Simulation summary

ZrTiMo₂S₈ [P6̄m2]; r2SCAN+D3(BJ); formation enthalpy -1.23 eV/atom
TiMoCo₄Ag₂ [P4̄m2]; DFT-LDA; formation enthalpy 0.15 eV/atom
InGa₃Al₄Se₈ [P3m1]; BEEF-vdW (remark: doubtful: it includes the strain energy of another functional's geometry); formation enthalpy -0.63 eV/atom
Hf2CoPd9 [P4/mmm]; BEEF-vdW; formation enthalpy -0.54 eV/atom
Hf₄GaS₈ [F4̄3m]; r²SCAN; formation enthalpy -1.60 eV/atom
Zr₃TiC₂Ge₂ [P3m1]; SOGGA11; formation enthalpy -1.05 eV/atom
Cu2Se3 [Immm]; GGA-PBEsol; formation enthalpy 0.05 eV/atom
Ag2InGaO4 [P-3m1]; r²SCAN; formation enthalpy -1.31 eV/atom
Ti5Mo4Ni [P4/mmm]; HSE; formation enthalpy -0.06 eV/atom
VCoGe [I4mm]; DFT-LDA; formation enthalpy -0.23 eV/atom
AsOF [P2₁], relaxed from P21; PBEsol+D3(BJ); formation enthalpy -1.52 eV/atom
MgHg₃Se₂Te₂ [Cmm2]; GGA-PBEsol; formation enthalpy -0.38 eV/atom
PtNbMoS₆ [P3m1]; rev-vdW-DF2; formation enthalpy -0.77 eV/atom
Au₆In₂Ge [C2/m]; SG4 (remark: doubtful: it includes the strain energy of another functional's geometry); formation enthalpy -0.08 eV/atom
RuTi₂NbN₄ [R3m]; TPSS (remark: doubtful: it includes the strain energy of another functional's geometry); formation enthalpy -0.96 eV/atom
Li₂CdGe [Fm3̄m]; DFT-LDA; formation enthalpy -0.33 eV/atom